compound	case	theory	remark	result
surface reaction Rh(CH2CHCH2)(CO)2_ads → Rh(CH2CHCH2)(CO)_ads + CO_ads on Rh(111) with a H precoverage of 9.9 × 10¹⁴ atoms/cm²	surface cell area 1.01 nm²	harmonic transition-state theory on RPBE//rev-vdW-DF2	may be too fast, as any rise to the separated fragments isn't counted	log10 k_fwd (s⁻¹) at 200 °C 11.1; log10 k_fwd (s⁻¹) at 300 °C 11.3; log10 k_fwd (s⁻¹) at 400 °C 11.5; log10 of the probability of reaction per impinging gas molecule at 300 °C, provided the layer does not block it 0.0
the reaction AlH(CH3)Cl* → Al(CH3)Cl* + H* on Al/Cu-terminated η2-CuAl(001) (axes b < c < a)	-	harmonic transition-state theory on rev-vdW-DF2	this method missed its lab check on barriers	log10 k_fwd (s⁻¹) at 200 °C 5.8; log10 k_fwd (s⁻¹) at 300 °C 7.1; log10 k_fwd (s⁻¹) at 400 °C 8.0; log10 of the reverse rate constant in s⁻¹ at 300 °C, per site at unit coverages 9.0; log10 of the reaction probability per gas-surface collision at 300 °C 0.0